Calculated properties

gaseous ZrF4(PH3), name: tetrafluoro(phosphine)zirconium by ωB97M-V//ωB97X-D3(BJ) => Zr 4d contribution to the orbital occupied by the extra electron in the fragmented anion 59 %, Zr 5s contribution to the orbital occupied by the extra electron in the fragmented anion 32 %, F 2p contribution to the orbital occupied by the extra electron in the fragmented anion 6 %, RMS orbital radius r_rms of the additional electron in the fragmented negative ion 1.8 angstrom